DFT results

| Formula | Space group | System | Method | Remark | Result |
|---|---|---|---|---|---|
| unsupported w-ZnO(10-10) film (P6_3mc, 6 cation layers) | - | 2×1 cell, bare, 1 Be_Zn per 34 Å² cell, dopants in the second cation layer | LDA on r2SCAN+rVV10 geometries | the same calculation in r2SCAN+rVV10 missed its lab check | segregation energy from the film's middle (negative if favorable) -0.026 eV per Be |
| product adduct in the gas-phase ligand-exchange reaction of MoO2F2 with TiCl4 to give MoO2ClF and TiCl3F | - | spin singlet | PBE0-D3(BJ)//ωB97X-D3(BJ) | not checked against measurements | enthalpy at 298 K relative to the separated reactants -30.9 kJ/mol |
| Ca-Si codoped zincblende Al0.67Sc0.33N with 2.08% and 2.08% of the cations replaced, respectively | - | 0 GPa, Al30Sc16SiCaN48 quasirandom supercell, single configuration | r2SCAN meta-GGA | not checked against measurements | energy relative to the wurtzite phase 108.3 meV per formula unit |
| amorphous indium gallium zinc oxide with an atomic ratio of In:Ga:Zn = 10:1:1 | - | O atom (bonded to 3 In and 1 Zn; 2.76 Å from the defect) at interstitial H (charge -1; as H on metal; nearest metals In at 1.7 Å, Zn at 2.2 Å, Ga at 3.0 Å, In at 3.1 Å and In at 3.5 Å) | HSE06 on r2SCAN geometries | such values missed their lab check; a learned potential made the glass; usually not the lowest form at this charge; includes a lasting rearrangement of the glass; the sign means little, as η is near 1 | quadrupole coupling C_Q of ¹⁷O 1.86 MHz |
| SiO2(101) (α-cristobalite, 4.9 single silanols/nm²) | - | band of the C-H stretch of CH bonded to two C and Ru (4 modes per cell) at the reacting site before the step O-Ru(EtCp)* + N2H4 → O-Ru(NHNH2)* + EtCpH (earlier: Ru(EtCp)(dmpd) binds at O-H and loses dmpd as Hdmpd; dmpd = 2,4-dimethylpentadienyl), computational cell 1.6 nm² in area | r2SCAN+rVV10 | - | mean length of the stretching bonds 1.082 Å; Cartesian force constant between the bond's two atoms (along the bond) 33.5 eV/Å² |
| anatase TiO2 | I41/amd, no. 141 | Ni incorporated on the Ti sublattice, charge +1, spin 1/2, about Cs symmetry, nucleus: O with 1 Ni at 1.84 Å and 2 Ti at 2.17 to 2.39 Å, with the most spin | r2SCAN on HSE06 geometries | a lower, rearranged state exists | quadrupole coupling eQVzz/h of ¹⁷O -11.6 MHz; net spin on the atom (in its Voronoi cell) 0.862 electrons |
| Ga-doped MgZnO2 (Pmc2₁), 12.5% Ga_Mg, 2.6×10²¹ cm⁻³ | - | ordered alloy, neutral dopants in a periodic supercell, undoped r2SCAN lattice parameters | r2SCAN meta-GGA | not checked against measurements | mean linear lattice strain if the cell were freed 0.334 %; lattice strain along a if the cell were freed 0.072 %; lattice strain along b if the cell were freed 0.177 %; lattice strain along c if the cell were freed 0.752 %; linear lattice strain per dopant density 1.26 Å³; calculated change in the band gap from the dopants' lattice strain alone -0.041 eV |
| freestanding Hf0.5Zr0.5O2 membrane with (001) faces and 6 cation layers, derived from the polar oIII polymorph (Pca2_1) | - | polar axis c, Hf and Zr in alternate planes, 1×2 cell, with 2 × (OH⁻ added on the positive face and H⁺ added on the negative face), doped with 1 N for O and 1 F for O per 53 Å² cell, dopants in the middle layers | r2SCAN+rVV10 | not checked against measurements | mean number of cations bound to F 3; mean bond length of F 2.280 Å; mean Bader charge of F -0.81 e; mean number of cations bound to N 4; mean bond length of N 2.120 Å; mean Bader charge of N -1.65 e |
| monoclinic ZrO2 | - | Sc-Ge pair (Sc_{Zr}–Ge_{Zr}), charge 0, spin 1/2, about C1 symmetry, nucleus: Sc with 6 O at 2.05 to 2.28 Å, part of the defect, 2.85 Å from the atom with the most spin | PBEsol on HSE06 geometries | a lower, rearranged state exists | net spin on the atom (in its Voronoi cell) 0.005 electrons |
| α-CaF2 | - | Nb incorporated on the Ca sublattice | HSE06 hybrid DFT | - | emission width at 300 K (electron capture at charge +2) 0.93 eV |
| Li-Ti codoped zincblende GaN with 12.5% and 25% of the cations replaced, respectively | - | 0 GPa, Ga30Ti12Li6N48 quasirandom supercell, single configuration | HSE06 on r2SCAN+rVV10 geometries | this method missed its lab check | calculated band gap (counting any defect levels) 1.56 eV |
| ordered In0.75Al0.25As | P-43m, no. 215 | K incorporated on the Al sublattice, ordered phase of the alloy | r2SCAN+rVV10 | - | distance from the K atom to its nearest neighbour, As (charge +1) 3.11 Å; displacement of the K atom from the lattice site (charge +1) 1.21 Å; distance from the K atom to its nearest neighbour, As (charge 0) 2.98 Å; displacement of the K atom from the lattice site (charge 0) 1.08 Å; distance from the K atom to its nearest neighbour, As (charge -1) 2.89 Å; displacement of the K atom from the lattice site (charge -1) 0.90 Å |
| clean TiO2-terminated tetragonal SrTiO3(001) surface after substitution of 2.5 O nm⁻² by 2 F each | - | periodic surface cell, 1.21 nm² in area | r2SCAN+rVV10 | from a provisional projection | mean ICOHP of the intact back bonds to O before the modification (surface Ti bonded to 1 F of the added atoms) -4.63 eV; mean ICOHP of the intact back bonds to O after the modification (surface Ti bonded to 1 F of the added atoms) -5.53 eV |
| Ca single atom on freestanding 1H-MoS2 (monolayer) with a 21.8° tilt grain boundary of 5-7 dislocation cores and Mo-Mo bonds | - | adsorption site, 120-atom periodic sheet | r2SCAN+rVV10 | the cell has a second, opposite boundary | highest filled level relative to the vacuum (on the atom's side) -5.01 eV; lowest empty level relative to the vacuum (on the atom's side) -4.76 eV |
| Hf0.25Zr0.75O2 in the tetragonal P42/nmc structure with Gd replacing 6.25% of the cations, charge-balanced by vacancies on 1.56% of the O sites | - | 0 GPa, Zr23Hf7Gd2O63 quasirandom supercell, single configuration | r2SCAN+rVV10 | - | mean Born effective charge of Gd 4.05 e; mean Born effective charge of Zr 5.40 e; mean Born effective charge of Hf 5.27 e; mean Born effective charge of O -2.69 e |
| amorphous indium gallium zinc oxide with an atomic ratio of In:Ga:Zn = 1:4:1 | - | In atom (neighbours O at 2.12, 2.13, 2.16 and 2.27 Å; H at 1.77 Å; nearest metal Ga at 3.17 Å; 1.77 Å from the defect) at an O vacancy holding two H (charge 0; as two H on metals; the missing O was bonded to 1 In, 1 Ga and 1 Zn; nearest metals Ga at 1.7 Å, Zn at 2.1 Å, In at 2.3 Å, Ga at 3.3 Å and Ga at 3.7 Å) | LAK ΔSCF on r2SCAN geometries | not checked against measurements; a learned potential made the glass | core-level In 3d binding-energy shift (relative to its element's mean in the defect-free film) 0.03 eV |
| reaction Mo((CH3)3CN)2(NH2)* → Mo((CH3)3CN)(NH2)* + (CH3)3CN* on Mo/N-terminated β-Mo2N(001) | - | - | rev-vdW-DF2 | this method puts whole depositions too far uphill; the program warned about an electronic state | reaction energy (each species adsorbed separately) -0.13 eV |
| gas-phase reaction Al(CH3)2I + HI → Al(CH3)I2 + CH4 | - | - | PW6B95-D3(BJ)//ωB97X-D3(BJ) | the same calculation in ωB97M-V missed its lab check on activation energies | activation enthalpy at 298 K (from separated reactants, singlet path) 6.8 kJ/mol |
| GaS | P63/mmc | β-GaS-type structure, in tension along [0001], other stresses relaxed | r2SCAN+rVV10 | the structure may change to another form before the highest stress | transverse strain (along [2-1-10], at 4.4% tensile strain) -0.2 %; transverse strain (along [2-1-10], at 5% tensile strain) -0.2 %; transverse strain (along [2-1-10], at 5.6% tensile strain) -0.2 %; transverse strain (along [2-1-10], at 6.2% tensile strain) -0.2 %; transverse strain (along [2-1-10], at 6.7% tensile strain) -0.2 %; transverse strain (along [2-1-10], at 7.5% tensile strain) -0.2 % |
| interstitial Sc atom in sp²-bonded a-BN | - | charge state q = +2, lowest-energy site per supercell, averaged over supercells | r2SCAN meta-GGA | the glass is a bond-switching model; charge or spin leaves the guest in some cells; the guest binds to a flaw of the glass in some cells | Bader charge of Sc 1.86 e; net spin moment 1 μB |
| MgO(111) hydroxylated to 13.1 bridging OH per nm² | - | band of the O-H stretch of weakly hydrogen-bonded OH bonded to Hf and three Mg (the lower in wavenumber of 2 such; one mode per cell) at the reacting site after the step O-H* + Hf(NMe2)4 → O-Hf(NMe2)3* + HNMe2, computational cell 0.9 nm² in area | DFT (PBEsol) | such values missed their lab check in r2SCAN+rVV10; the product may have lower forms | harmonic wavenumber 3588 cm-1 |
| clean W(110) | - | Cl atom (in Cl3Ti; bonded to Ti, and to W of the surface; one of 2 alike) of the adsorbed product of the step TiCl4 → TiCl3* + Cl*, adsorption density 0.88 nm⁻² | PBEsol ΔSCF on r2SCAN+rVV10 geometries | its lab check passed, but had no case like this; the product may have lower forms | core-level Cl 2p3/2 binding energy (from the Fermi level, calibrated to one measured line) 199.01 eV |
| Si(100)-(2×1), with one H on each dimer atom | - | reaction Si-H* + Sb(NMe2)3 → Si-Sb(NMe2)2* + HNMe2 (ligand exchange on a hydrogen-ended surface), 1.18 nm² cell | transition-state theory on HSE06-D3(BJ)//r2SCAN+rVV10 | not checked against measurements | log10 of the rate constant of crossing the barrier in s⁻¹ (from the adsorbed state, 100 °C) 5.7; log10 of the rate constant of crossing the barrier in s⁻¹ (from the adsorbed state, 200 °C) 7.1; log10 of the rate constant of crossing the barrier in s⁻¹ (from the adsorbed state, 300 °C) 8.1; log10 of the rate constant of crossing the barrier in s⁻¹ (from the adsorbed state, 400 °C) 8.7 |
| amorphous indium zinc oxide with an atomic In:Zn ratio of 5:1 | - | O atom (neighbours Zn at 2.06 Å (which has 5 O), In at 2.15 Å (5 O), In at 2.24 Å (6 O), In at 2.40 Å (5 O); 3.84 Å from the defect) at an O vacancy (charge 0; the missing O was bonded to 4 In; nearest metals In at 1.8 Å, In at 2.0 Å, In at 2.8 Å, In at 2.8 Å and In at 3.7 Å), spectral broadening 1 eV, measured ZnO peak used as the energy calibration standard | r2SCAN with a full core hole | such values missed their lab check; a learned potential made the glass; the structure isn't a minimum in HSE06; it may ionize in a larger cell; includes a lasting rearrangement of the glass | onset of the O K-edge absorption (where the cross-section reaches 0.25 Mb) 531.33 eV; centroid of the O K-edge absorption (over 528 to 548 eV) 538.26 eV; peak energy of the O K-edge absorption (1st of 3 peaks) 532.7 eV; peak energy of the O K-edge absorption (2nd of 3 peaks) 534.3 eV; peak energy of the O K-edge absorption (3rd of 3 peaks) 535.9 eV |